DFT results

DFT (PBE) run on Ge [#164], substitutional aluminum dopant (AlGe), site fraction 1/36 (remark: doubtful: it includes the strain energy of another functional's geometry) finished: energy of substitution = 0.24 eV
DFT (PBEsol) run on Cd2HgSeTe2 [#156], (11-20)-oriented surface, thickness t = 6.8 Å finished: surface energy σ = 0.26 J/m²